First-principles data

Q: What does G0W0@ωB97X-D3(BJ)//ωB97X-D3(BJ) give for gaseous SnBrI2 (name: bromodiiodotin) (remark: not checked against measurements)?
A: The binding energy of the occupied level numbered 1 from the HOMO, degenerate sets counted once is 8.7 eV, the binding energy of the occupied level numbered 2 from the HOMO, degenerate sets counted once is 10.0 eV, the binding energy of the occupied level numbered 3 from the HOMO, degenerate sets counted once is 10.2 eV, the binding energy of the occupied level numbered 4 from the HOMO, degenerate sets counted once is 10.4 eV, the binding energy of the occupied level numbered 5 from the HOMO, degenerate sets counted once is 10.6 eV and the binding energy of the occupied level numbered 6 from the HOMO, degenerate sets counted once is 10.6 eV.

Q: What does rev-vdW-DF2 give for the band of the Si-O stretch of OH bonded to Si (mixed with the bend of OH bonded to Si; motion of the slab's own bonds; the lower in wavenumber of 2 such; one mode per cell) at the reacting site after the step O-SiMe3* + BCl3 → O-BCl2* + SiMe3Cl (earlier: SiMe3(NMe2) binds at O-H and loses NMe2 as HNMe2) on α-cristobalite SiO2(101) with 4.9 single silanols per nm² (1.6 nm² cell) (remark: such values missed their lab check in r2SCAN+rVV10; the product may have lower forms)?
A: The harmonic frequency is 863 cm^-1.

Task: estimate the HSE06 on r2SCAN geometries result for an O atom (bonded to 1 In and 3 Zn; 3.04 Å from the defect) at an O vacancy holding one H (charge -1; as H on metal; the missing O was bonded to 3 In and 1 Zn; nearest metals Zn at 1.7 Å, In at 1.9 Å, In at 2.7 Å, Zn at 3.1 Å and In at 3.2 Å) in amorphous In-Ga-Zn oxide (In:Ga:Zn = 5:1:6) (remark: such values missed their lab check; a learned potential made the glass; metals trap two of the electrons, and in HSE06 such forms are almost never as stable as charge +1).
Answer: ¹⁷O quadrupolar coupling constant C_Q -3.08 MHz

Task: estimate the ωB97M-V with measured sublimation enthalpies result for the reaction Ir(hfac)(CO)2(g) + 5/2 H2(g) → Ir(s) + 2 CF3CHO(g) + 2 CO(g) + CH4(g) (hfac: hexafluoroacetylacetonate) (remark: this method missed its lab check).
Answer: reaction enthalpy at 298 K 0.21 eV

Q: What does r2SCAN-D4//ωB97X-D3(BJ) give for the entrance complex for the Al(CH$_{3}$CH)(C$_{2}$H$_{5}$)$_{2}$ + NH$_{3}$ abstraction channel of the gas-phase Al(C$_{2}$H$_{5}$)$_{3}$ + NH$_{2}$ reaction (doublet) (remark: not checked against measurements)?
A: The relative enthalpy at 298 K (vs. separated reactants) is -177.6 kJ/mol.

Q: What does r²SCAN give for V_O + H near the interface of a-HfO$_{2}$ on a-Al$_{2}$O$_{3}$ (0.9 Å into the amorphous Al2O3 from interface 1) (remark: one site in one model; not checked against measurements)?
A: The E$_{b}$(H) at constant q = +1 (vs. free H atom, E$_{b}$ > 0 means bound) is 3.97 eV and the E$_{b}$(H) at constant q = 0 (vs. free H atom, E$_{b}$ > 0 means bound) is 2.43 eV.

Task: estimate the r²SCAN result for a Ga atom (neighbours O at 1.81, 1.86, 1.94 and 2.18 Å; H at 1.68 Å; nearest metal Ga at 2.95 Å; 1.68 Å from the defect) at an O vacancy holding two H (charge +2; as one H on metal and a hydroxyl; the missing O was bonded to 3 Ga; nearest metals Ga at 1.9 Å, Ga at 2.0 Å, Ga at 2.1 Å, Zn at 3.0 Å and Ga at 3.1 Å) in a-GaZnO (Ga:Zn = 5:1) (remark: such values missed their lab check; a learned potential made the glass).
Answer: C_Q(⁷¹Ga) -26.1 MHz and electric field gradient asymmetry parameter 0.22

Task: estimate the PBE0-D3(BJ)/SMD//B3LYP-D4 result for the aqueous cleavage of the B-O bond of B(OH)2-OSi(OH)3 (a cluster model of borosilicate glass) by H3PO4 (6 further explicit waters, etchant at 1 mol/L, an alternative to the lowest path found, associative path) (remark: this method missed its lab check).
Answer: ΔG‡(25 °C, largest rise from reactants or any earlier minimum) 59.7 kJ/mol